Simulation summary

| crystal | space group | system | theory | remark | result | experiment |
|---|---|---|---|---|---|---|
| Co2Ni2Pt | - | (001) thin film, approximately 8 Å in thickness, {110}-oriented in the parent tetragonal frame, palladium in place of the outermost cobalt | HISS | - | calculated band gap 0.00 eV | - |
| C8Ta5Zr3 | Cm | neutral carbon vacancy (V_C) (site 6 of 8), 48-site supercell, all Δμ = 0 relative to the elemental phases | HSE06 hybrid DFT | doubtful: it includes the strain energy of another functional's geometry | energy of formation 0.68 eV | - |
| MnO8Pt3 | - | neutral platinum vacancy (V_Pt) in a sheet, 36-site supercell, all Δμ = 0 relative to the elemental phases | DFT (PBEsol) | not the ground state | energy of formation 2.91 eV | - |
| CsMgRbSn | Amm2 | substitutional antimony impurity at the tin site (Sb_Sn) (site 1 of 2), 1-in-8 replacement | TM | doubtful | net spin magnetisation per cell 0.254 μ_B; maximum site-projected spin moment 0.006 μ_B | - |
| CuNiZr2 | P2_1/m | - | r2SCAN meta-GGA | - | N(E) within ~0.2 eV of EF 0.701 states/eV per atom | - |
| InMnTi2 | P4/mmm | (110) surface plane, 8.5 Å thin film | r2SCAN meta-GGA | - | N(E) within ~0.2 eV of EF 0.631 states/eV per atom | - |
| Zr4GeP2 | P21/m | neutral Zr-on-Ge antisite, 28-atom cell | HSE06 hybrid DFT | - | N(E) within ~0.4 eV of EF 0.432 states/eV per atom | - |
| SScSe | P-1 | (100) surface plane, 14.9 Å thin film | SOGGA | doubtful: it includes the strain energy of another functional's geometry | surface energy 0.70 J m-2 | - |
| ordered K2Mg0.5Cd0.5Sn | P-6m2 | substitutional strontium impurity at the potassium site (Sr_K) (next to 4 K, 3 Mg and 4 Sn), 1-in-16 replacement | DFT (PBEsol) | doubtful | substitutional energy -0.49 eV | - |
| scheelite-type ScVO4 | I41/a | In substituting for Sc, 1 in 4 | r2SCAN+D3(BJ) | - | substitutional energy 5.35 eV | - |
| GeSi11 | C222 | substitutional tin impurity at the germanium site (Sn_Ge), 1-in-4 replacement | HSE06 hybrid DFT | - | calculated largest energy gap near the Fermi level 1.086 eV; calculated gap between the highest occupied and lowest unoccupied levels 1.086 eV | - |
| NbSiV | Pnma | - | HSE06 hybrid DFT | doubtful: it includes the strain energy of another functional's geometry | enthalpy of formation -0.81 eV atom⁻¹ | - |
| Al2Ba6Cu3Ga19 | P1 | small pair separation | r2SCAN meta-GGA | doubtful | N(E) within ~0.4 eV of EF 0.332 states/eV per atom | - |
| Al2N3Ti5 | R-3m | neutral antisite aluminum on the titanium sublattice (Al_Ti) (site 2 of 3), 40-site supercell, all Δμ = 0 relative to the elemental phases | HSE06 hybrid DFT | doubtful: it includes the strain energy of another functional's geometry | energy of formation 2.16 eV | - |
| Hf4N7Zr3 | C2/m | neutral interstitial oxygen (O_i), 42-site supercell, all Δμ = 0 relative to the elemental phases | SevenNet-0 (machine-learned potential) | - | energy of formation -1.16 eV | - |
| RuTi4 | R-3m | (11-20) surface plane, 8.8 Å thin film | TM | - | N(E) within ~0.2 eV of EF 1.258 states/eV per atom | - |
| NiRu7Si6V2 | Fmm2 | - | DFT (PBEsol) | - | enthalpy of formation -0.60 eV atom⁻¹ | - |
| Al2FeMn | - | (110) thin film, approximately 8 Å thick | r2SCAN meta-GGA | doubtful | net magnetic moment μ 1.36 μB/atom | - |
| ordered In0.75Ga0.125Al0.125N | Pm | - | HSE06 hybrid DFT | - | calculated largest energy gap near the Fermi level 1.147 eV; calculated gap between the highest occupied and lowest unoccupied levels 1.147 eV | - |
| MnNi2 | I4_1/amd | (001) surface plane, 21.5 Å thin film | HSEsol | - | electron work function 4.48 eV | - |
| Mg3Se7Zn4 | R3m | neutral zinc vacancy (V_Zn) (site 3 of 4), 42-atom host supercell | r2SCAN meta-GGA | - | mean outward relaxation of the nearest neighbours around the defect -0.061 Å; largest host-atom relaxation distance 0.106 Å | - |
| cotunnite-type calcium fluoride | - | substitutional barium impurity at the calcium site (Ba_Ca), 12.5% Ba-doped | evGW0@r2SCAN | - | calculated largest energy gap near the Fermi level 11.31 eV; calculated gap between the highest occupied and lowest unoccupied levels 11.31 eV | undoped CaF2 (Fm-3m): band gap 12.0 eV (298 K) |
| Al4As3ScSe3 | Pmm2 | - | r2SCAN meta-GGA | - | enthalpy of formation -0.85 eV atom⁻¹ | - |
| D024 ZrPt3 | P63/mmc | (0001) surface, 6.9 Å film | SG4 | - | electron work function 4.94 eV | - |
| B2BaBe2F2O6Zn | P-3 | - | N12 | - | calculated largest energy gap near the Fermi level 5.484 eV; calculated gap between the highest occupied and lowest unoccupied levels 5.484 eV | - |
| NaNi23Pt8 | P4/mmm | - | r2SCAN meta-GGA | - | N(E) within ~0.4 eV of EF 1.080 states/eV per atom; spin polarization near the Fermi level -70.97 %; maximum site-projected spin moment 0.994 μ_B | - |
| karrooite (magnesium dititanate) | Cmcm | substitutional phosphorus impurity at the oxygen site (P_O) (next to 1 Mg and 3 Ti), 1-in-30 replacement | HSE06 hybrid DFT | - | substitutional energy 7.98 eV | - |
| Al3Ir2NiY3 | P-62m | - | HSE06 hybrid DFT | - | N(E) within ~0.2 eV of EF 0.472 states/eV per atom | - |
| Ba2HfO4 | I4/mmm | Ta substituting for Hf, 1 in 5 | DFT (PBEsol) | doubtful: the moment doesn't fit the electron count, so bands are partly filled on this k-mesh | net spin magnetisation per cell 0.588 μ_B; maximum site-projected spin moment 0.200 μ_B | - |
| ordered NbAs0.5P0.5 | Pc | neutral niobium vacancy (V_Nb) (next to 4 As and 2 P), 32-site supercell, all Δμ = 0 relative to the elemental phases | DFT (PBEsol) | - | energy of formation 4.02 eV | - |
| Ga2AsSb | Pmn21 | (010) surface, 16.7 Å film | HISS | - | valence band maximum below the vacuum level 5.26 eV | - |
| ordered HfSSe0.25Te0.75 | P1 | substitutional antimony impurity at the tellurium site (Sb_Te) (site 3 of 3), 1-in-6 replacement | r2SCAN+D3(BJ) | doubtful: the average over energy may be far from the value at the Fermi level itself, and can even change the other way | N(E) within ~0.4 eV of EF 0.148 states/eV per atom | - |